When a substitutional Mg impurity at the B site (Mg_B) in zinc-blende boron phosphide is calculated with DFT-HSE06 (remark: not checked against measurements), the zero-phonon line energy E_ZPL for capture of an electron by the defect with charge 0 is 1.39 eV, the lattice relaxation energy for electron capture by the 0 charge state is 0.15 eV, the average phonon energy ⟨ħω⟩ for electron trapping at a defect of charge 0 is 78 meV, the HR factor S, lower limit (e⁻ capture, charge state 0) is 1.9, the classical energy barrier to non-radiative electron capture by the defect in charge state 0 is 2.56 eV and the Eem (radiative e⁻ capture, initial charge 0) is 1.24 eV.